Within r2SCAN meta-GGA, SrZrO3 (101) [Cmcm] is found to have a surface energy per unit area of 1.3 J/m^2. Within HSE06 hybrid DFT, Lu2ZrO5 [Cmcm] is found to have a calculated minimum vertical gap between the valence and conduction bands of 5.97 eV. Within HSE06+D3, CdZn4O5 [I-4] is found to have an E_f of -1.4 eV atom⁻¹. MgZrO3 [R-3] was studied in r²SCAN+rVV10, where its CB to CB+1 separation ΔE at the CBM k-point equals 0.50 eV, its smallest energy separation to the next band among states near the valence band maximum equals 0.01 eV, its effective hole mass mh* along the direction of smallest mass equals 3.29 m0, its largest principal effective mass of holes equals 3.92 m0, its magnitude of the exchange splitting of the valence band edge equals 0.00 eV and its separation ΔE between the top valence band and the next lower band at the hole band edge equals 0.28 eV. Cu2In2Te3S [C2] was studied in the study of doping limits (r²SCAN+rVV10, against HSE06's band edges), where its EC − EF at the n-type doping limit equals 0.20 eV, its lowest Fermi level attainable by p-type doping, referenced to the VBM equals -0.29 eV and its lower of the n-type and p-type doping limits equals -0.29 eV. Within learned potential, on a structure that it relaxed and DFT didn't, the (012) surface of MnCo3B4 [Pm] (slab: large) is found to have a H adsorption energy from a machine-learned potential (geometry optimized with that potential, not DFT) of -0.389 eV, a CO adsorption energy from a machine learning potential (structure relaxed with that potential, not DFT) of -1.35 eV and a MLIP adsorption energy of H relative to that of CO (MLIP-relaxed structure, no DFT relaxation) of 0.96 eV. Within the study of adsorption in HSE06+D4 (starting from r²SCAN's structures), Nb5W3 (11-20) [R3m] is found to have a nitrogen adsorption energy E_ads at the HSE06-D4 level of -2.95 eV, an oxygen adsorption energy E_ads at the HSE06-D4 level of -2.51 eV and a HSE06+D4 adsorption energy difference (N minus O) of -0.447 eV. Within HSE06 hybrid DFT, La2CoGaO6 [R-3] is found to have a calculated VBM–CBM gap of 3.7 eV.